DFT results

Compound	Space group	System	Theory	Lowest ω_opt(Γ) (< 0 if imaginary) [cm^-1]
tetragonal NaAlH4	-	-	DFT (r2SCAN)	130.5
Cu2WS4	-	sheet, +1% biaxial strain in its plane	DFT-PBEsol	92.59
Cu1 Sc1 Te2	#166	-	PET-MAD-S 1.6 (machine-learned potential)	-57.20
Sb2 Te3	#166	external pressure of 2 GPa	PBE+D3	57.62